Task: estimate the hybrid DFT (HSE06) result for TiCu2Al (P4/mmm).
Answer: mean density of states in a window of roughly ±0.2 eV centred on EF 0.377 states/eV per atom, spin polarization near the Fermi level 3.92 %, Voigt–Reuss–Hill shear modulus 78.32 GPa, Hill Young's modulus EH 194.4 GPa, C11 217.8 GPa and C13 90.78 GPa

Q: What does DFT (PBEsol) give for FeCoAl2 (I41/amd)?
A: The magnetocrystalline anisotropy energy (MAE, easy axis positive) is -0.007 meV/atom, the K_MCA (> 0 for an easy axis) is -0.099 MJ/m³, the orbital contribution to the magnetic moment of the most magnetic element is 0.028 μ_B, the energy relative to the P4/mmm ordering with 33% unlike pairs is -1.952 meV/atom, the VRH Poisson's ratio is 0.246 and the speed of sound (longitudinal, polycrystalline) is 7.531 km/s.